DFT results

We ran r²SCANh on Al1 Cu2 Mg28 O32 Sb1 in Cmmm, no. 65 and found that its calculated band gap with spin-orbit coupling is 2.35 eV, its density is 4.01 g/cm³ and its energy above competing phases is 110 meV/atom.

We ran HSE06 on Ba1 Ca7 O40 Sn16 in Fmm2, no. 42 and found that its calculated band gap with spin-orbit coupling is 2.87 eV, its density is 5.33 g/cm³ and its energy above competing phases is 111 meV/atom.